With rev-vdW-DF2, we obtain for TiMoTe$_{4}$ (No. 187) (-1.5% biaxial strain in the (0001) plane) a volume of 25.9 Å³ per atom.
Calculations on HgGeMgO$_{3}$ (No. 25) (at 12 GPa) with SCAN yield a calculated band gap of 0.00 eV.
Calculations on Hf3Sn2Se6Te4 (P3m1) (on the lattice of Hf3Ti2Se6Te4) with PBE+D3(BJ) yield a density of states within about 0.4 eV of the Fermi level of 0.364 states/eV per atom.
With PBE+D3(BJ), we obtain for WSTe (P-6m2) (+3% uniaxial strain along [1-100]) a lattice constant a of 3.376 Å, a lattice constant c of 12.89 Å, a density of 9.138 g/cm³, a mean distance to the nearest neighbour of 2.568 Å, a shortest distance from Te to its first shell of neighbours of 2.697 Å and a longest distance from Te to its first shell of neighbours of 2.714 Å.
With r2SCAN+D3(BJ), we obtain for Ti$_{2}$P$_{3}$I$_{3}$ (No. 6) an energy of formation of -0.59 eV per atom.
Calculations on rutile-type NiF$_{2}$ (-0.8% biaxial strain in the (001) plane) with PBEsol yield a strain normal to the (001) plane of 0.768 %.
With GLLB-SC, we obtain for a two-dimensional (2D) nanosheet of Hf$_{2}$SnS$_{3}$Se$_{3}$ a mean electron mass of 0.39 electron masses.
With r2SCAN, we obtain for Co$_{3}$PdSiGe (No. 6) a calculated band gap of 0.00 eV.
Calculations on BaTi$_{2}$O$_{5}$ (No. 12) with HSE03 yield a calculated smallest direct gap of 3.530 eV.
With HSE06@PBE, we obtain for ordered InSe$_{0.25}$S$_{0.75}$ (No. 187) a calculated band gap of 1.41 eV.
With PET-OMat-S+D3(BJ) (machine-learned potential), we obtain for Cs6ZnSnSe6 (Cm) an energy of formation of -1.04 eV per atom.
With SevenNet-l3i5 (machine-learned potential), we obtain for Sr$_{2}$PNbO$_{6}$ (No. 123) an energy of formation of -2.33 eV per atom.
Calculations on L10 TiAl with PBEsol yield a volume of 15.8 Å³ per atom.
Calculations on PdCo (No. 166) with PBEsol (remark: not the ground state; doubtful: it includes the strain energy of another functional's geometry) yield an energy of formation of 0.20 eV per atom.
Calculations on Sn$_{2}$SbI (No. 156) with PBEsol yield a density of 5.390 g/cm³, a mean distance to the nearest neighbour of 3.052 Å, a lattice constant a of 4.390 Å, a lattice constant c of 8.971 Å and a mean distance from the Sn site to its first shell of neighbours of 3.080 Å.
Calculations on rutile TiO$_{2}$ (No. 136) with PET-OMat-S (machine-learned potential) yield a shear modulus (Hill average) of 111.0 GPa, a Young's modulus (Hill average) of 283.1 GPa, an elastic constant C11 of 263.3 GPa, an elastic constant C12 of 168.0 GPa, an elastic constant C13 of 151.2 GPa and an elastic constant C33 of 466.8 GPa. Measurements on it find a shear modulus of 108.1 GPa (rutile), a Young's modulus of 273 GPa (density 4200 kg/m3, read from graph), a C11 of 270.1 GPa (rutile), a C12 of 176 GPa (rutile, single crystal, 293 K), a C13 of 146.6 GPa (rutile, single crystal) and a C33 of 484 GPa (rutile, single crystal, 293 K).